Computed values

- MgO (magnesium monoxide), Au interstitial (Au_i), at the energy minimum of the migration path: GGA-PBEsol (remark: not checked against measurements) defect relaxation volume in charge state +1 at EF = E_VBM 35.3 Å³, trace of the relaxation volume tensor for q = +1, EF at the CBM 45.0 Å³